We ran DFT-HSE06 on MnO$_8$Sb$_2$V (Cmmm, #65) and found that its sizes of the largest moments within atomic spheres (Mn) is 3.38 μB and its sizes of the largest moments within atomic spheres (V) is 1.54 μB.
We ran DFT-r2SCAN on Ti4Co5Cu (P4/mmm) and found that its nearest neighbours (Co–Cu) is 2.50 Å and its nearest neighbours (Ti–Co) is 2.51 Å.
We ran r2SCAN+rVV10 shifted to the HSE06 gap on LiBiO2 (Ibam) and found that its onset of direct absorption at 1 per μm is 3.22 eV, its theoretical onset above band gap is 0.10 eV, its onset of direct absorption at 10 per μm is 3.52 eV, its direct absorption at 589 nm is 0.00 per μm and its efficiency of an ideal solar cell 0.5 μm thick by direct absorption is 2.7 %.
When Ir-193 Mossbauer data on IrNi$_{14}$Sn (Amm2, #38) is calculated with DFT-r2SCAN, the isomer shift against Ir metal (Ir) is 0.44 mm/s.
We ran DFT-r2SCAN on InSc$_4$Zr (Pmmm, #47) and found that its interband ε2 (3 eV) is 11 and its interband ε2 (5 eV) is 6.5.
We ran r2SCAN + spin-orbit coupling on La$_2$Mo$_3$O$_{12}$ (C2/c, #15) and found that its valence spin splitting is 0.00 meV, its valence spin splitting coefficient α is 0.00 eV Å, its conduction spin splitting is 0.00 meV and its conduction spin splitting coefficient α is 0.00 eV Å.
We ran DFT-r2SCAN on GaIrLiTa (F$\bar{4}$3m, #216) and found that its electron density of states mass is 0.84 m_e, its effective density of conduction states at 300 K is 1.9e+19 per cm³, its distance to the next conduction band is 0.86 eV, its hole mass is 0.36 m_e, its hole density of states mass is 1.2 m_e and its effective density of valence states at 300 K is 3.2e+19 per cm³.
When CuNb$_2$Rh (P4/mmm, #123) is calculated with DFT-r2SCAN, the field gradient Vzz (Nb) is -1.58 ×10²¹ V/m², the field gradient's asymmetry (Nb) is 0.75, the quadrupole coupling size (Nb) is 12.2 MHz, the highest NQR line (Nb) is 1.94 MHz, the field gradient Vzz (Rh) is -2.62 ×10²¹ V/m² and the field gradient's asymmetry (Rh) is 0.00.
We ran DFT-r2SCAN on InS$_2$Tl-III (P6$_3$/mmc, #194) and found that its energy above hull is 0.0 meV/atom, its cohesive energy is 3.30 eV/atom, its density is 6.59 g/cm³ and its formation energy with spin-orbit coupling is -0.665 eV/atom.
We ran r2SCAN+U on Ca$_4$Mn$_3$O$_{12}$Sb (P$\bar{1}$, #2) and found that its electrons per atom (filled shells, Mn 3d) is 4.8, its band centre from the Fermi level (filled shells, Mn 3d) is -4.78 eV, its electrons per atom (filled shells, Sb 5s) is 0.6, its band centre from the Fermi level (filled shells, Sb 5s) is -9.82 eV, its electrons per atom (filled shells, Sb 5p) is 1.0 and its band centre from the Fermi level (filled shells, Sb 5p) is -6.56 eV.
We ran r2SCAN+rVV10 on Ca$_2$K$_2$Se$_6$U (C2/m, #12) and found that its theoretical least direct gap is 0.98 eV and its theoretical band gap with spin-orbit coupling is 0.83 eV.
When Ir$_4$RuW$_5$ (P4/mmm, #123) is calculated with DFT-r2SCAN, the mean Bader charge (W) is 0.84 e, the mean Bader charge (Ru) is -0.59 e and the mean Bader charge (Ir) is -0.91 e.
We ran DFT-r2SCAN on Ga$_7$Mg$_2$ (P$\bar{3}$1m, #162) and found that its absorption of a small sphere in water (400 to 700 nm) is 5.2 μm²/μm³ and its absorption of a small sphere in water (700 to 1350 nm) is 1.7 μm²/μm³.
When BaAgSb2 (P4/nmm) is calculated with r2SCAN+rVV10, the nearest neighbours (Ag–Sb) is 2.80 Å, the nearest neighbours (Sb–Sb) is 3.15 Å and the nearest neighbours (Ba–Sb) is 3.50 Å.
We ran DFT-HSE06 on Al$_4$As$_3$Sb (P$\bar{4}$3m, #215) and found that its theoretical least direct gap is 1.36 eV, its theoretical band gap with spin-orbit coupling is 1.21 eV and its theoretical least direct gap with spin-orbit coupling is 1.21 eV.
Measurements on F3NaNi (Pnma) find a refractive index of 1.462 (at 589 nm). When F$_3$NaNi (Cmcm, #63) is calculated with r2SCAN+U shifted to the HSE06 gap, the refractive index at 589 nm (along a) is 1.50, the refractive index at 589 nm (along b) is 1.48 and the refractive index at 589 nm (along c) is 1.49.
When Au$_2$LaNi$_3$ (P6/mmm, #191) is calculated with DFT-r2SCAN, the absorption of a small sphere in water (400 to 700 nm) is 17 μm²/μm³ and the absorption of a small sphere in water (700 to 1350 nm) is 4.6 μm²/μm³.
When Ga$_2$HfPd (Pnma, #62) is calculated with DFT-r2SCAN, the plasma frequency is 1.49 eV, the rms Fermi velocity is 3.14 ×10⁵ m/s, the resistivity times mean free path is 78.6 ×10⁻¹⁶ Ω m², the lowest plasma frequency is 1.23 eV, the highest plasma frequency is 1.84 eV and the resistivity times mean free path along best axis is 56.4 ×10⁻¹⁶ Ω m².
When K$_2$Np$_3$O$_{12}$Pt (R$\bar{3}$m, #166) is calculated with DFT-r2SCAN, the mean electron effective mass is 2.20 electron masses.
When P$_3$V (Imm2, #44) is calculated with DFT-r2SCAN, the formation energy is -0.39 eV per atom.
We ran DFT-r2SCAN on Bi$_2$Hf$_3$ZnZr$_3$ (P$\bar{6}$2m, #189) and found that its theoretical band gap is 0.00 eV.
We ran DFT-r2SCAN on Ag$_5$GaZn$_4$ (P4/mmm, #123) and found that its mean Bader basin volume (Ag) is 17.9 Å³, its mean Bader basin volume (Zn) is 13.1 Å³ and its mean Bader basin volume (Ga) is 15.8 Å³.
We ran DFT-r2SCAN on GeNiSr (C2/m, #12) and found that its nearest neighbours (Ni–Ge) is 2.29 Å and its nearest neighbours (Sr–Ni) is 2.96 Å.
When EuIK$_2$O$_6$ (Fm$\bar{3}$m, #225) is calculated with DFT-r2SCAN, the volume is 14.4 Å³ per atom.
We ran DFT-r2SCAN on VNi3Al2 (P4/mmm) and found that its interband ε2 (0.5 eV) is 91, its interband ε2 (0.75 eV) is 50, its interband ε2 (1 eV) is 31, its interband ε2 (1.25 eV) is 20, its interband ε2 (1.5 eV) is 16 and its interband ε2 (2 eV) is 14.
When Cr$_2$O$_5$ (Cmcm, #63) is calculated with r2SCAN+U+rVV10, the mean Bader basin volume (Cr) is 7.3 Å³ and the mean Bader basin volume (O) is 16.0 Å³.
When RbNdSe2 (R-3m) is calculated with r2SCAN+rVV10, the bulk over shear modulus is 1.63, the longitudinal sound speed is 3.75 km/s, the transverse sound speed is 2.18 km/s, the mean sound speed is 2.42 km/s, the Debye temperature is 226 K and the minimum lattice thermal conductivity is 0.45 W/(m K).
We ran r2SCAN + spin-orbit coupling on Br$_6$Fr$_2$Th (Fm$\bar{3}$m, #225) and found that its r2SCAN gap with the coupling is 4.33 eV.
When AgCoF$_3$ (P$\bar{1}$, #2) is calculated with r2SCAN+U, the magnetisation is 0.50 T.
When Ga$_2$YZn$_3$ (C2/m, #12) is calculated with DFT-r2SCAN, the mean Bader charge (Y) is 1.64 e, the mean Bader charge (Zn) is -0.11 e and the mean Bader charge (Ga) is -0.65 e.
When LaO$_{13}$Pb$_4$Sb$_3$ (R3m, #160) is calculated with DFT-r2SCAN, the electrons per atom (filled shells, O 2p) is 5.0 and the band centre from the valence band top (filled shells, O 2p) is -2.34 eV.
When Br$_2$S$_2$Zr (P$\bar{1}$, #2) is calculated with r2SCAN+rVV10, the field gradient Vzz (Zr) is 1.38 ×10²¹ V/m², the field gradient's asymmetry (Zr) is 0.79, the quadrupole coupling size (Zr) is 5.88 MHz and the highest NQR line (Zr) is 1.61 MHz.